Computed values

Measurements on AlCu (C2/m) find a formation enthalpy of -9.8 kcal/mol (298 K). DFT-PBEsol gives AlCu (R-3m, no. 166) a formation energy of -0.11 eV/atom.

MACE-MPA-0 (machine-learned potential) gives GdMn2Sb2 (P-3m1) a formation energy of -0.25 eV/atom.

DFT-PBEsol gives NaLaZr2O6 (Amm2, no. 38) a formation energy of -3.26 eV/atom.

Measurements on Ni3C (hexagonal, R-3c) find a formation enthalpy of 36 kJ/mol (298 K). WC predicts that Ni3C (R-3c, no. 167) (remark: doubtful: it includes the strain energy of another functional's geometry) has a formation energy of 0.03 eV/atom.

vdW-DF-C09 predicts that AgCuNiSn (Pmm2, no. 25) (remark: doubtful: it includes the strain energy of another functional's geometry) has a formation energy of 0.07 eV/atom.

DFT-r2SCAN predicts that PbSnSbBi (R3m, no. 160) (remark: doubtful: it includes the strain energy of another functional's geometry) has a formation energy of 0.19 eV/atom.

PET-OMAD-S+D3(BJ) (machine-learned potential) predicts that SnSi4C5 (P3m1, no. 156) has a formation energy of 0.00 eV/atom.

DFT-PBEsol predicts that Cd3O2Se (P-3m1, no. 164) has a formation energy of -0.74 eV/atom.

LAK gives Ti2CdN2 (P4mm, no. 99) a formation energy of -0.90 eV/atom.

MACE-MPA-0 (machine-learned potential) predicts that BaSrZrSnO6 (P4_2/mmc, no. 131) has a formation energy of -2.85 eV/atom.

PBE+D3(BJ) gives NaLaS2 (I4_1/amd, no. 141) (relaxed from Fdd2) (remark: doubtful: it includes the strain energy of another functional's geometry) a formation energy of -2.00 eV/atom.

DFT-PBE gives CsInHf2O6 (P4/mmm, no. 123) a formation energy of -2.44 eV/atom.

PET-OMat-S (machine-learned potential) gives Ta3NbC4 (Pmmm) a formation energy of -0.61 eV/atom.

DFT-PBEsol gives WSe3 (P2_1/c, no. 14) (remark: doubtful: it includes the strain energy of another functional's geometry) a formation energy of -0.05 eV/atom.

DFT-r2SCAN predicts that ReB2 (Pmmn, no. 59) has a formation energy of -0.36 eV/atom.

PBE+U gives SrMnOF4 (Fdd2, no. 43) a formation energy of -3.00 eV/atom.